DFT (r2SCAN) run on CuAlSnS4 (Imma) finished: stiffness matrix element C44 = 62.2 GPa, stiffness matrix element C55 = 60.6 GPa, stiffness matrix element C66 = 27.4 GPa
DFT (r2SCAN) run on LaIrGeSi (Cmcm) finished: stiffness matrix element C44 = 53.5 GPa, stiffness matrix element C55 = 32.2 GPa, stiffness matrix element C66 = 49.9 GPa